1. CsSr2F5 (I4/mmm): PET-MAD-S 1.6 (machine-learned potential) (remark: without LO-TO splitting) highest phonon wavenumber at q = 0 (without LO–TO splitting) 361 cm⁻¹
2. ReNbB2 (Amm2): GGA-PBEsol (remark: without LO-TO splitting) highest phonon wavenumber at q = 0 (without LO–TO splitting) 702 cm⁻¹
3. Al2Ru (P4/mmm): GGA-PBEsol (remark: without LO-TO splitting) highest phonon wavenumber at q = 0 (without LO–TO splitting) 438 cm⁻¹
4. Sc2YAl2N5 (R3m): GGA-PBEsol (remark: without LO-TO splitting) highest phonon wavenumber at q = 0 (without LO–TO splitting) 698 cm⁻¹
5. HgZn4Te5 (I-4m2), +3.6% shear strain between [100] and [001]: PET-OMat-S (machine-learned potential) (remark: without LO-TO splitting) highest phonon wavenumber at q = 0 (without LO–TO splitting) 185 cm⁻¹
6. TiZrSeTe3 (P3m1), constrained to the TiMoSeTe3 lattice: r2SCAN+rVV10 (remark: without LO-TO splitting) highest phonon wavenumber at q = 0 (without LO–TO splitting) 293 cm⁻¹
7. In2PAs (P21/m): r²SCAN (remark: without LO-TO splitting) highest phonon wavenumber at q = 0 (without LO–TO splitting) 362 cm⁻¹
8. Ba6Se3TeS2 (C2/m), biaxially strained by -3% in the (001) plane, cell otherwise fixed: r²SCAN (remark: without LO-TO splitting) highest phonon wavenumber at q = 0 (without LO–TO splitting) 204 cm⁻¹